HSE06 run on Sr3VN3 (Cmcm) finished: calculated Eg^dir = 2.21 eV, calculated band gap in the presence of spin-orbit coupling = 1.82 eV
r2SCAN+rVV10 shifted to the HSE06 gap run on C4H9NO2 (C2/c) finished: real part of the refractive index at 589 nm with the electric field 24° off the a axis = 1.55, refractive index (589 nm, 27° from c) = 1.57, b-axis refractive index at 589 nm = 1.60
r²SCAN run on CaY2Pd3 (P4/mmm) finished: DOS at the Fermi level = 0.53 per eV per atom
r2SCAN+rVV10 shifted to the HSE06 gap run on Tl4OsO5 (I4) finished: static refractive index n(0) = 2.99, high-frequency dielectric constant = 8.92, index of refraction at 589 nm = 2.09, zero-frequency electronic birefringence Δn(0) = 0.537, birefringence (λ = 589 nm) = 0.638, E_onset (direct absorption, α = 1/μm) = 1.44 eV
r²SCAN run on CdSe (Fm-3m) finished: C11 = 121 GPa, C12 = 44.9 GPa, C44 = 31.8 GPa
r²SCAN run on KCuC2 (P4_2/mmc) finished: me* = 0.43 m₀
r2SCAN+rVV10 run on NiBi2 (Pnma) finished: average volume of nickel atoms by Bader partitioning = 13.7 Å³, average volume of bismuth atoms by Bader partitioning = 28.2 Å³
r²SCAN run on HfTe (Pnma) finished: plasma frequency = 2.09 eV, root mean square (RMS) electron velocity on the Fermi surface = 3.35 ×10⁵ m/s, ρ0λ product = 41.0 ×10⁻¹⁶ Ω m², smallest principal plasma frequency = 1.78 eV, maximum plasma frequency = 2.43 eV, resistivity scaling figure of merit ρλ for the best axis = 29.7 ×10⁻¹⁶ Ω m²
r2SCAN+U run on ZnCr2O6 (C2/m) finished: bulk modulus B0 = 53 GPa
r2SCAN+rVV10 run on LaInBi2 (P4/mmm) finished: volume per atom = 29.6 Å³ per atom
r²SCAN run on BaLaSn (I4/mmm) finished: average volume of barium atoms by Bader partitioning = 34.3 Å³, average volume of lanthanum atoms by Bader partitioning = 32.2 Å³, average volume of tin atoms by Bader partitioning = 54.8 Å³
r2SCAN+rVV10 run on AuGaTe2 (Ibam) finished: DOS at EF with SOC = 0.006 per eV per atom
r2SCAN+U+rVV10 run on PbFe(TeO3)2 (C2/c) finished: electron density-of-states effective mass = 0.68 m₀, 300 K effective density of conduction-band states NC = 1.4e+19 cm^-3, energy distance to the next-lowest conduction band with the same spin orientation = 0.63 eV, energy of the opposite-spin conduction band minimum above the CBM = 0.05 eV, hole effective mass = 13 m₀, mh* (DOS) = 10 m₀
r²SCAN run on Ag2ZnIn (P4/mmm) finished: free-carrier plasma energy without interband screening = 7.48 eV, minimum unscreened ħω_p over polarizations = 6.24 eV, lowest-energy plasmon = 10.38 eV, localised surface plasmon Q factor (−ε1/ε2) for 633 nm light = 1.1, solar absorptance at zero transmittance = 21 %, daylight transmittance of a 10 nm film = 15 %
r²SCAN run on Hf4Zr3Ti (Pmm2) finished: imaginary part of the interband dielectric function at 0.5 eV = 63, imaginary part of the interband dielectric function at 0.75 eV = 47, imaginary part of the interband dielectric function at 1 eV = 40, imaginary part of the interband dielectric function at 1.25 eV = 33, imaginary part of the interband dielectric function at 1.5 eV = 31, imaginary part of the interband dielectric function at 2 eV = 28
r²SCAN run on Mg2Ag2Al (Immm) finished: imaginary part of the interband dielectric function at 0.5 eV = 60, imaginary part of the interband dielectric function at 0.75 eV = 53, imaginary part of the interband dielectric function at 1 eV = 30, imaginary part of the interband dielectric function at 1.25 eV = 21, imaginary part of the interband dielectric function at 1.5 eV = 15, imaginary part of the interband dielectric function at 2 eV = 16
r²SCAN run on La2MgIn (P4/mmm) finished: product of resistivity and electron mean free path along the least favourable axis = 23.0 ×10⁻¹⁶ Ω m²
r2SCAN+U run on Mn3Fe2V(PO4)6 (P1) finished: C11 = 237 GPa, C12 = 111 GPa, C13 = 97.7 GPa, C22 = 243 GPa, C23 = 95.8 GPa, C33 = 182 GPa
r²SCAN run on YNi4Sn6 (I-42m) finished: Y 4d electron count per atom (filled states) = 2.2, occupied Y 4d band center relative to the Fermi level = -2.89 eV, Ni 3d electron count per atom (filled states) = 9.0, occupied Ni 3d band center relative to the Fermi level = -2.37 eV, Sn 5s electron count per atom (filled states) = 1.5, occupied Sn 5s band center relative to the Fermi level = -7.92 eV
r2SCAN+rVV10 run on Tl3Se2S (Immm) finished: Re(ε) at 633 nm = 11, imaginary permittivity ε″ at 633 nm = 14
r²SCAN run on Cs2TlYbF6 (Fm-3m) finished: effective density of states for holes at room temperature = 1.2e+20 cm^-3, VB1–VB2 splitting in the spin channel of the VBM = 0.12 eV, E_VBM − E_VBM(opposite spin) = 0.29 eV
HSE06 run on Ac2MgCoO6 (Fm-3m) finished: max abs(m) in Co atomic spheres = 0.99 Bohr magnetons
r²SCAN run on SrGaGe (Imm2) finished: mean Bader charge on strontium atoms = 1.35 e, mean Bader charge on gallium atoms = -0.34 e, mean Bader charge on germanium atoms = -1.01 e
r²SCAN run on Ca2AgZn6 (Fm-3m) finished: average volume of calcium atoms by Bader partitioning = 14.5 Å³, average volume of silver atoms by Bader partitioning = 23.2 Å³, average volume of zinc atoms by Bader partitioning = 20.7 Å³